Computed values

According to DFT-HSE06, a divacancy (V2) (V_C–V_C) in cubic diamond (carbon) (charge -1, spin 1/2, about Cs symmetry, nucleus: C with 4 C at 1.54 to 1.55 Å, 2.46 Å from the atom with the most spin, mean of 2 alike) (remark: may be spin-contaminated) has a carbon-13 contact hyperfine coupling of 26.6 MHz, a dipolar part of the ¹³C hyperfine interaction, (A∥ − A_iso)/2 of 3.41 MHz, a Voronoi spin population of the atom of 0.026 electrons, an integrated s spin density inside the atomic PAW sphere of 0.004 electrons and a spin-up minus spin-down p occupation in the atom's PAW sphere of 0.016 electrons. At the DFT-HSE06 level, Ti on Si's site next to interstitial C in 4H-SiC (P63mc) (4H polytype, charge -1, spin 1/2, on the quasi-cubic site of Si, about Cs symmetry, nucleus: C with 1 C at 1.38 Å, 2 Si at 1.80 to 1.81 Å and 1 Ti at 2.08 Å, 1.38 Å from the atom with the most spin) shows a carbon-13 contact hyperfine coupling of -16.1 MHz, a dipolar part of the ¹³C hyperfine interaction, (A∥ − A_iso)/2 of 7.85 MHz, a Voronoi spin population of the atom of 0.068 electrons, an integrated s spin density inside the atomic PAW sphere of -0.001 electrons and a spin-up minus spin-down p occupation in the atom's PAW sphere of 0.028 electrons.